Simulation summary

At the PW91 level, K4AgAuBi2 [C2/m, no. 12] shows a mean electron mass of 0.20 electron masses.

According to LDA, In2Ga2ScAlN6 [P1] has a mean electron mass of 0.26 electron masses.

According to LDA, ScAl3N4 [P-43m, no. 215] has a mean electron mass of 0.70 electron masses.

According to SCAN, TiZrSn2S8 [C2/m] has a mean electron mass of 0.24 electron masses.

At the r2SCAN+rVV10 level, a two-dimensional crystal of InGaSeTe [R3m, no. 160] (layer number N = 1) shows a mean electron mass of 0.17 electron masses.

According to mBJ, RbAlHf2S4O2 [Cmmm] has a mean electron mass of 0.35 electron masses.

According to r2SCAN+D3(BJ), a sheet of rhombohedral Bi2Se3 [R-3m] (3 layers) has a mean electron mass of 0.12 electron masses.

According to RPBE, In2Sc2GaAlN6 [Cm, no. 8] has a mean electron mass of 0.29 electron masses.